Calculated properties

monoclinic nickel palladium boride Ni₃PdB₂ (Pm, #6) by BEEF-vdW (remark: doubtful: the cell and its end members may not have kept one structure) → energy of mixing from Pd2B and Ni2B in the Pnnm structure 53.93 meV/atom